DFT results

Ba2TlPCl2 (P-6m2), neutral Tl(Ba), supercell of 24 atoms by DFT (r2SCAN) → mean outward shift of the defect site's first shell of neighbours 0.202 Å, largest shift of a host atom 1.649 Å
HfZrSbAs (P-6m2), (11-20) surface, 3.9 Å film by DFT (r2SCAN) → mean distance to the nearest neighbour 2.681 Å, distance between the film's outermost nuclei 3.253 Å, shortest distance between two atoms 2.608 Å
HfNbPtS6 (P3m1), neutral S(Hf), 36-atom cell, μi = μi(pure element) by r2SCAN+D3(BJ) → formation energy 7.09 eV
CaNi2SiAs (I4mm), neutral V(Ni), supercell of 25 atoms by DFT (LDA) → density of states within about 0.4 eV of the Fermi level 0.603 states/eV per atom
ZrTi2SnSe8, neutral V(Se) (next to 1 Sn and 2 Ti) in a sheet, supercell of 24 atoms by hybrid DFT (HSE06) (remark: doubtful) → electron affinity 5.06 eV
LiPF6 (Fm-3m), (001) surface plane, slab thickness = 14.6 Å by HISS → calculated band gap 11.38 eV
La5As4S (I4/mmm), (110) surface plane, slab thickness = 12.1 Å by DFT (r2SCAN) → surface energy 0.63 J/m²
Sr5Pd2Ag (Fmmm), neutral Sr vacancy (3-fold site), 32-atom cell, from the pure elements by PET-MAD-S 1.6 (machine-learned potential) → formation energy 1.33 eV